Calculated properties

* Al4Ca (space group I4/mmm), 0.2 at.% excess Al: r²SCAN + dilute-defect thermodynamics (remark: this method missed its lab check on diffusion in compounds; a lower path may exist) effective activation energy of Ca interstitial diffusion along the c axis at 300 °C (formation + migration) 6.05 eV